DFT results

Task: estimate the rVV10 result for MnSnS4 (space group No. 10).
Answer: formation energy per atom -0.6 eV/atom

Task: estimate the optPBE-vdW result for La2Sc2Bi2P (space group No. 139) (remark: doubtful: it includes the strain energy of another functional's geometry).
Answer: formation energy per atom -1.0 eV/atom

Task: estimate the BLYP result for Pt4NiGa (space group No. 65) (remark: doubtful: it includes the strain energy of another functional's geometry).
Answer: formation energy per atom -0.2 eV/atom

Q: What does PET-OMAD-S (machine-learned potential) give for RbMgSb (space group P4/nmm)?
A: The formation energy per atom is -0.6 eV/atom.

Task: estimate the AM05 result for Mg9Si5 (space group No. 176) (remark: doubtful: it includes the strain energy of another functional's geometry).
Answer: formation energy per atom -0.1 eV/atom

Q: What does PBEsol give for CoRuNi2Si2 (space group No. 31)?
A: The formation energy per atom is -0.5 eV/atom.

Task: estimate the OFR2 result for Ag2MoBr6 (space group No. 148) (remark: doubtful: it includes the strain energy of another functional's geometry).
Answer: formation energy per atom -0.7 eV/atom

Task: estimate the optB88-vdW result for NbTi2SiC4 (space group No. 156) (remark: doubtful: it includes the strain energy of another functional's geometry).
Answer: formation energy per atom -0.2 eV/atom

Q: What does r2SCAN give for TiWO3 (space group No. 12)?
A: The formation energy per atom is -2.3 eV/atom.

Task: estimate the r2SCAN+D3(BJ) result for ZrSn2S2Se4 (space group No. 8).
Answer: formation energy per atom -0.8 eV/atom

Task: estimate the optPBE-vdW result for Sc2PtSn (space group No. 123) (remark: doubtful: it includes the strain energy of another functional's geometry).
Answer: formation energy per atom -0.9 eV/atom

Q: What does SCAN+rVV10 give for Rh3Sn4 (space group No. 12) (remark: doubtful: it includes the strain energy of another functional's geometry)?
A: The formation energy per atom is -0.4 eV/atom.